Within r2SCAN meta-GGA, an In atom (neighbours O at 2.09, 2.09, 2.11, 2.18 and 2.24 Å; nearest metal In at 3.10 Å; 7.96 Å from the defect) at an O vacancy holding one H (charge 0; as H on metal; the missing O was bonded to 2 In, 1 Ga and 1 Zn; nearest metals Ga at 1.8 Å, Zn at 1.8 Å, In at 2.3 Å, In at 3.5 Å and In at 3.6 Å) in amorphous InGaZnO4 (cooled at 270 K/ps) (remark: not checked against measurements; a learned potential made the glass; this method's Ga and In couplings were 30 to 70% too small in two measured radicals; the isotropic part lacks core polarization; this form is never the stable one in HSE06) is found to have a ¹¹⁵In isotropic hyperfine coupling constant of 39.8 MHz, a smallest-magnitude principal value of the ¹¹⁵In hyperfine tensor of 37.7 MHz, a ¹¹⁵In HFCC (intermediate-magnitude principal component) of 37.8 MHz and a ¹¹⁵In A-tensor principal value (largest by absolute value) of 44.0 MHz.